{"compound": "KBr2F", "space_group": "P4/mmm", "method": "r2SCAN+rVV10", "first-neighbor distance r(Br–Br) [Å]": 2.35, "dNN(Br–F) [Å]": 2.48, "dNN(K–F) [Å]": 2.69}
{"compound": "MgZrCuZn", "space_group": "F-43m", "method": "r2SCAN", "remark": "metallic, and in good metals electrons carry most of the heat", "bulk modulus divided by modulus of rigidity": 1.86, "speed of longitudinal sound waves [km s⁻¹]": 5.31, "transverse sound velocity [km s⁻¹]": 2.97, "Debye-averaged speed of sound [km s⁻¹]": 3.31, "T_Debye [K]": 386, "minimum lattice thermal conductivity [W/m·K]": 0.96}
{"compound": "Y2Mo3O12", "space_group": "Pba2", "method": "r2SCAN", "dNN(Mo–O) [Å]": 1.75, "dNN(Y–O) [Å]": 2.23}
{"compound": "Tb4Co2C3", "space_group": "P2/m", "method": "r2SCAN", "shear modulus G [GPa]": 46.8, "Young's modulus of elasticity [GPa]": 121, "ν": 0.29, "volumetric mass density [g/cm3]": 8.15, "B [GPa]": 94.0, "universal anisotropy": 0.90}
{"compound": "Ca4RhAu2", "space_group": "R-3m", "method": "r2SCAN", "calculated E_gap with SO coupling [eV]": 0.00}
{"compound": "MnAu6Zn8", "space_group": "R-3", "method": "r2SCAN", "shear modulus G [GPa]": 22.1, "Young's modulus of elasticity [GPa]": 62.2, "ν": 0.40, "volumetric mass density [g/cm3]": 11.2, "B [GPa]": 108, "universal anisotropy": 1.3}
{"compound": "La3Ce2UN6", "space_group": "C2/m", "method": "r2SCAN", "abs(m_spin) on Ce (SOC) [Bohr magnetons]": 0.57, "abs(m_spin) on U (SOC) [Bohr magnetons]": 0.61}
{"compound": "CsAgOsBr6", "space_group": "P312", "method": "r2SCAN+rVV10", "5p-projected electron count per Cs site in the occupied bands": 6.0, "occupied Cs 5p band centre relative to the VBM [eV]": -8.13, "4d-projected electron count per Ag site in the occupied bands": 9.9, "occupied Ag 4d band centre relative to the VBM [eV]": -2.48, "5d-projected electron count per Os site in the occupied bands": 6.3, "occupied Os 5d band centre relative to the VBM [eV]": -3.28}